Computed values

We ran PBEsol on LuSc2InN4 in I4/mmm and found that its formation enthalpy is -1.4 eV per atom. We ran PBEsol on RhNi2Mg3 in P4/mmm and found that its average DOS within approximately ±0.2 eV of the Fermi level is 0.395 states/eV per atom. When La2LuY3Bi6 in C2/m is calculated with WC, the average volume per atom is 32 Å³/atom. We ran PBEsol on CuGeTe in Pmn21 and found that its formation enthalpy is 0.0 eV per atom. When VGa in Cmcm (+1.5% biaxial strain parallel to (001)) is calculated with PBEsol, the average DOS within approximately ±0.2 eV of the Fermi level is 0.630 states/eV per atom, the avg. Fermi velocity v_F is 2.618 10⁵ m/s, the strain energy per atom is 4.378 meV/atom and the mean in-plane stress σ_∥ (positive = tensile) is 3.043 GPa. We ran MACE-MPA-0 (machine-learned potential) on AuBiOTe in P4/nmm and found that its average volume per atom is 22 Å³/atom. When Sr3Sc2O6 in I4/mmm (-2.4% biaxial strain parallel to (001)) is calculated with PBEsol, the static dielectric constant κ is 22. We ran PET-OMat-S (machine-learned potential) on MgCN2 in R-3m and found that its average volume per atom is 11 Å³/atom. We ran PET-OMat-S (machine-learned potential) on TiIr7 in Fm-3m (-1% biaxial strain parallel to (001)) (remark: without LO-TO splitting) and found that its highest Γ-point phonon frequency is 212 cm^-1. We ran BLYP on AgPN2 in I-42d (under an applied pressure of 16 GPa) (remark: without LO-TO splitting) and found that its highest Γ-point phonon frequency is 1098 cm^-1. When VCu3 in Pm-3m (using the VIr3 cell parameters) is calculated with HSE06, the calculated band gap E_g is 0.0 eV. When SrRhAl4Si2 in P4/mmm is calculated with MS2, the formation enthalpy is -0.5 eV per atom. We ran bond-order (force field) on Cd4SeTe3 in Pm (-1% biaxial strain parallel to (001)) (remark: without LO-TO splitting) and found that its highest Γ-point phonon frequency is 212 cm^-1. When SbSeCl in C2/m (+2% biaxial strain parallel to (100)) is calculated with HSE06+D3, the lowest zone-center optical phonon frequency (negative if imaginary) is -63.55 cm^-1. When LiLuTe2 in P-3m1 is calculated with r²SCAN, the lattice parameter along the a axis is 4.246 Å, the c lattice constant is 7.106 Å, the volumetric mass density is 6.540 g/cc, the ⟨d_NN⟩ is 3.027 Å and the mean Lu–neighbor distance (6 nearest neighbors) is 3.026 Å. When Y2CuAl in Fm-3m is calculated with HISS, the average DOS within approximately ±0.2 eV of the Fermi level is 0.466 states/eV per atom, the avg. Fermi velocity v_F is 4.142 10⁵ m/s, the arithmetic mean of the Voigt and Reuss shear moduli is 42.61 GPa, the Young's modulus (Voigt–Reuss–Hill average) is 105.8 GPa, the C11 is 110.2 GPa and the C12 is 47.12 GPa. When SrZrSb in I4/mmm is calculated with PBEsol, the formation enthalpy is -0.7 eV per atom. We ran optB88-vdW on SrCaZn2Cl8 in I-4 and found that its effective mass of electrons is 0.40 m_0. When Ca4OS3 in Pmn2_1 (+3.6% shear deformation between [100] and [010]) is calculated with PET-MAD-S 1.6 (machine-learned potential) (remark: without LO-TO splitting), the highest Γ-point phonon frequency is 375 cm^-1. We ran HSE06 on HfPd2In in Fm-3m and found that its calculated band gap E_g is 0.0 eV. As measured, HfPd2In (Fm-3m) has a band gap of 0 eV (Heusler, a metal, no gap). When Ba2SrSnO in P4/mmm is calculated with LAK, the average volume per atom is 32 Å³/atom. We ran LAK on MgCdS2 in R3m and found that its calculated direct gap E_g,dir is 2.678 eV. When CaNiCuSi2 in I-4m2 is calculated with SOGGA11, the average DOS within approximately ±0.2 eV of the Fermi level is 0.553 states/eV per atom. When CaZrV2O8 in I-4m2 is calculated with HSE06, the calculated band gap E_g is 4.0 eV.